PET-MAD-S 1.6 (machine-learned potential) predicts that cesium tetrabromozincate (Cs2ZnBr4) in Pnma, orthorhombic (uniaxial [010] strain of +1.5%, laterally clamped) has an energy relative to the unstrained cell of 0.593 meV/atom and a uniaxial stress, positive in tension of 0.315 GPa.
MACE-MPA-0 (machine-learned potential) predicts that cubic double perovskite strontium nickel tungstate (ε_biax = -1.6% in the (111) plane) has an energy relative to the unstrained cell of 6.092 meV/atom and a mean in-plane stress, positive in tension of -4.892 GPa.
rigid-ion Morse (force field) predicts that Li2O in Fm-3m (+3.6% biaxial strain in the (110) plane) has an energy relative to the unstrained cell of 13.80 meV/atom and a mean in-plane stress, positive in tension of 7.129 GPa.
PBE+D3 predicts that Hg4ZnS5 (mercury zinc sulfide) in R3m, rhombohedral (ε_biax = -2.4% in the (10-10) plane) has an energy relative to the unstrained cell of 5.656 meV/atom and a mean in-plane stress, positive in tension of -1.495 GPa.
rigid-ion Morse (force field) predicts that dicopper oxide (Cu2O) in Pn-3m, cubic (ε_biax = +0.8% in the (001) plane) has an energy relative to the unstrained cell of -0.134 meV/atom and a mean in-plane stress, positive in tension of -0.211 GPa.
EAM (force field) gives the Co-Ni-Al compound CoNi7Al8 in Pmmm, orthorhombic (ε_biax = +0.5% in the (001) plane) an energy relative to the unstrained cell of 0.275 meV/atom and a mean in-plane stress, positive in tension of 0.767 GPa.
LDA predicts that PZT 50/50 (Pb2ZrTiO6) in Pmm2, orthorhombic (ε_biax = +1% in the (100) plane) has an energy relative to the unstrained cell of 1.784 meV/atom and a mean in-plane stress, positive in tension of 2.087 GPa.
RPBE gives Pb2BiNbO6 (lead bismuth niobium oxide) in Amm2, orthorhombic (ε_biax = -1% in the (010) plane) (remark: doubtful: it relaxed to a cell whose proportions differ from the given one's by over 8%) an energy relative to the unstrained cell of 0.832 meV/atom and a mean in-plane stress, positive in tension of -0.717 GPa.
PBE predicts that WMoO6 (tungsten molybdenum oxide) in P4/n, tetragonal (uniaxially strained by -1.5% along [100]) has an energy relative to the unstrained cell of 1.498 meV/atom and a uniaxial stress, positive in tension of -1.885 GPa.
PET-MAD-S 1.6 (machine-learned potential) gives GeSi9C4 in Cm (+1% biaxial strain in the (100) plane) an energy relative to the unstrained cell of 2.488 meV/atom and a mean in-plane stress, positive in tension of 2.732 GPa.
EAM (force field) gives the Ti-Mo compound TiMo5 in P4/mmm, tetragonal (uniaxially strained by +1% along [100]) an energy relative to the unstrained cell of 1.479 meV/atom and a uniaxial stress, positive in tension of 2.978 GPa.
CHGNet 0.3.0 (machine-learned potential) predicts that zinc-blende cadmium(II) sulfide in F-43m, cubic (ε_biax = +2% in the (001) plane) has an energy relative to the unstrained cell of 1.663 meV/atom and a mean in-plane stress, positive in tension of 0.624 GPa.